Computed values

r2SCAN meta-GGA run on AmBa2SbO6 (R-3) finished: sizes of spin moments (with spin-orbit coupling, Am) = 5.16 μB, net spin moment (with spin-orbit coupling) = 5.82 μB per formula unit
r2SCAN+U run on PuSrCsBr6 (P-31c) finished: sizes of spin moments (with spin-orbit coupling, Pu) = 4.65 μB, net spin moment (with spin-orbit coupling) = 4.86 μB per formula unit
r2SCAN+U+rVV10 run on Cs2WI6 (Fm-3m) finished: sizes of spin moments (with spin-orbit coupling, W) = 1.57 μB
r2SCAN meta-GGA run on ReKCsF6 (P-31c) finished: sizes of spin moments (with spin-orbit coupling, Re) = 1.46 μB, net spin moment (with spin-orbit coupling) = 2.94 μB per formula unit
r2SCAN meta-GGA run on PtFe2O (C2) finished: sizes of spin moments (with spin-orbit coupling, Fe) = 3.26 μB, sizes of spin moments (with spin-orbit coupling, Pt) = 0.48 μB, sizes of spin moments (with spin-orbit coupling, O) = 0.29 μB, net spin moment (with spin-orbit coupling) = 7.74 μB per formula unit
r2SCAN+U run on CuGeTeO6 (C2/c) finished: sizes of spin moments (with spin-orbit coupling, Cu) = 0.77 μB
r2SCAN+rVV10 run on PaCs2I4Br2 (C2/m) finished: sizes of spin moments (with spin-orbit coupling, Pa) = 0.90 μB
r2SCAN meta-GGA run on LiBiCuO3 (P-1) finished: sizes of spin moments (with spin-orbit coupling, Cu) = 0.55 μB
r2SCAN+U run on Pb2NiWO6 (Fm-3m) finished: sizes of spin moments (with spin-orbit coupling, Ni) = 1.72 μB
r2SCAN+rVV10 run on PuInKCl5 (P-1) finished: sizes of spin moments (with spin-orbit coupling, Pu) = 4.53 μB, net spin moment (with spin-orbit coupling) = 4.86 μB per formula unit
r2SCAN+rVV10 run on Pu3K2Cl8 (C2/m) finished: sizes of spin moments (with spin-orbit coupling, Pu) = 5.03 μB, net spin moment (with spin-orbit coupling) = 17.59 μB per formula unit
r2SCAN meta-GGA run on Li3CeTh2Se6 (C2/m) finished: sizes of spin moments (with spin-orbit coupling, Ce) = 1.08 μB